crystal	case	method	remark	energy of the initial state relative to the neutral passivated site alone and H2 in the gas [eV]	energy of the transition state relative to the neutral passivated site alone and H2 in the gas [eV]	energy of the final state relative to the neutral passivated site alone and H2 in the gas [eV]
dangling bond of Si3≡Si• type near the Si(001)/HfSiO<sub>4</sub> interface	0.6 Å into the Si from interface 1, the upper (001) face of Si against HfSiO4, total charge 0, reaction: Si-H + H′2 → Si-H′ + HH′	HISS	one path at one site in one model; the same calculation in HSE06 missed its lab check	0.15	1.93	0.15